Calculated properties

We ran r²SCAN on P on the S site next to a vacant S site in 2H-MoS₂ in No. 194 (2H stacking, cell parameters taken from experiment, defect charge -1) and found that its Bader partial charge q on one molybdenum atom lying 1.8 Å from the defect center is 1.00 e, its mean QTAIM charge q(S) of 2 atoms 2.7 Å from the centre of the defect is -0.67 e, its q_Bader(Mo) for one atom 2.9 Å from the defect center (lower of 2 distinct values at this distance) is 1.07 e, its Bader charge on a single Mo atom at 2.9 Å from the defect centre, the higher of 2 distinct values there is 1.15 e, its mean QTAIM charge q(S) of 2 atoms 3.5 Å from the centre of the defect is -0.65 e and its Bader partial charge q on one molybdenum atom lying 3.6 Å from the defect center is 1.07 e.
We ran r2SCAN on r2SCAN+rVV10 geometries on a surface Mo atom (bonded to 10 Mo, and to O and Mo of the adsorbate; level with the adsorbate-free surface's top heavy atom; one of 3 alike) beside the adsorbed product of the step MoO2Cl* → MoO2* + Cl* (earlier: MoO2Cl2 dissociates at its bond to Cl) on clean Mo(110) (θ = 0.89 nm⁻²) (remark: the product may have lower forms) and found that its Bader charge on Mo in the ground state is 0.31 e, its q_Bader(Mo) with the core hole (hole charge included) is -0.16 e and its spread of the Mo 3d5/2 initial-state shifts across like atoms (highest minus lowest) is 0.07 eV.